Within DFT-r2SCAN, a zirconium–oxygen divacancy (V_{Zr}–V_{O}) in ordered Hf0.5Zr0.5O2 (space group Pc) (ordered alloy, ground-state structure in each charge state) (remark: not checked against measurements) is found to have a relaxation volume in charge state -2 with the Fermi level at the valence band maximum of 5.4 Å^3, a relaxation volume at charge -2, Fermi level at the bottom of the conduction band of 1.2 Å^3, a slope of defect formation energy vs. (001) biaxial tensile strain, charge state -2, Fermi level at VBM of 16 meV/% and a slope of defect formation energy vs. tensile strain, uniaxial stress along [100], charge -2, Fermi level at the valence band edge of 32 meV/%.